Computed values

Cr1 Ga1 O4 V1 in Imma, orthorhombic / PBE+U / ρ 5.22 g cm⁻³
Ac2 Co1 Mn1 O6 in C2/m, monoclinic / r2SCAN+U / energy by which FM order is favored over the best competing order 36 meV per magnetic atom